Computed values

At the MACE-MPA-0 (machine-learned potential) level, Sr₂MgGa₂As₄ (strontium magnesium gallium arsenide) in C2/m shows a ΔEf of -0.70 eV atom⁻¹.
At the HSE level, CsScSe₂O₈ in P3̄m1 (remark: doubtful: it includes the strain energy of another functional's geometry) shows a ΔEf of -1.61 eV atom⁻¹.
According to r²SCAN, Li₂ReS₃ (lithium rhenium sulfide) in R3̄c has a ΔEf of -0.86 eV atom⁻¹.
According to MACE-MPA-0 (machine-learned potential), HgIn4Sb4Te in R3m has a ΔEf of -0.13 eV atom⁻¹.
At the LDA level, the Ti-Mn-In compound TiMn₂In in P4/mmm (remark: doubtful: it includes the strain energy of another functional's geometry) shows a ΔEf of 0.05 eV atom⁻¹.
At the MACE-MPA-0 (machine-learned potential) level, SbAlPAs in Cm shows a ΔEf of -0.10 eV atom⁻¹.
At the r²SCAN level, the Ta-Mn-Fe-Al compound Ta₃Mn₇FeAl in P3m1 shows a ΔEf of -0.04 eV atom⁻¹.
According to GGA-PBEsol, Ca3Sc4O9 in R3 has a ΔEf of -3.38 eV atom⁻¹.
According to SCAN+rVV10, HfZrPtS₆ (hafnium zirconium platinum sulfide) in Cm (remark: doubtful: it includes the strain energy of another functional's geometry) has a ΔEf of -1.36 eV atom⁻¹.
Experimentally, KHgBr3 (phase not stated) has a formation enthalpy of -1.1405 eV/atom. According to TPSS, KHgBr₃ (potassium mercury bromide) in Pm3̄m (remark: doubtful: it includes the strain energy of another functional's geometry) has a ΔEf of -0.99 eV atom⁻¹.
According to rev-vdW-DF2, YLuAl2O6 in P4/mmm (remark: doubtful: it includes the strain energy of another functional's geometry) has a ΔEf of -3.41 eV atom⁻¹.
According to HSE06+D3(BJ), C10H10I4N2Pt in C2/m has a ΔEf of -0.17 eV atom⁻¹.